Rb4WSeO6 in P3, #143 by GGA-PBE (remark: doubtful: it includes the strain energy of another functional's geometry) -> formation energy -1.59 eV/atom
H-lanthanum orthoborate, (010)-oriented surface, 5.1 Å film by HSE06+D3(BJ) -> calculated band gap 5.26 eV
Al2CS in R3m, #160, (11-20)-oriented surface, 3.4 Å film by GGA-PBEsol -> mean NN distance 2.003 Å, slab thickness between the outermost nuclei 2.280 Å, shortest nearest-neighbor distance 1.910 Å
Ni2TlSe2 in I4/mmm, Cl substituting for Se, 1 in 10 by GGA-PBEsol -> mean dopant-site bond length (CN = 4) 3.081 Å, relative change in mean atomic volume 3.463 %
MoPb2 in P3_212, #153 by GGA-PBEsol -> unit-cell edge length a 5.439 Å, lattice parameter c 7.564 Å
HAlO2 in Pa-3, (001) surface, 7.1 Å film by GGA-PBE -> valence band maximum below the vacuum level 6.87 eV
CsRbSb2O6 in Fm-3m, #225 by r²SCAN -> highest Gamma-point phonon wavenumber of the calculated cell 690.4 cm^-1, E_mix (ref. CsSbO3 and RbSbO3, both Pm-3m) 9.379 meV/atom
Zr3TiGaAl3 in Pm by AM05 -> electronic density of states near the Fermi level (within about 0.4 eV) 0.757 states/eV per atom